DFT results

AlSbO4 [No. 65]
functional: r2SCAN
density: 5.77 g/cc
cohesive energy: 5.22 eV/atom

ZnCaPCl [No. 186]
functional: r2SCAN, of the electrons alone, at long wavelengths
Δn: 0.405
real part of the refractive index: 2.411

HgNa2Se2 [No. 72]
functional: r2SCAN+rVV10
net magnetic moment μ: 0.00 μB per atom

GaInSe3 [No. 169]
functional: r2SCAN
average volume per atom: 27.3 A^3/atom